DFT results

Compound, Case, Method, Remark, Result
atomic F on the Si-terminated C54-TiSi₂(111) surface precovered with 8.8 Si atoms/nm², 1.36 nm² of surface per periodic cell, rev-vdW-DF2, -, "shortest F-Si distance (adsorbate F, surface Si) 1.62 Å"
atomic F on Si-terminated PtSi(011) (axes b < a < c), -, rev-vdW-DF2, -, "shortest F-Si distance (adsorbate F, surface Si) 1.61 Å"
MoF₆_ad on the Si termination of tetragonal MoSi₂(112) already bearing H adatoms at an areal density of 7.3 nm⁻², 1.24 nm² of surface per periodic cell, rev-vdW-DF2, "the surface itself rearranges; the layer rearranges into a higher form than its reference, and a lower one may exist; a ligand has nearly left the adsorbed molecule", "shortest F-Si distance (adsorbate F, surface Si) 1.69 Å; length of the longest Mo-F bond within the adsorbed species 2.38 Å"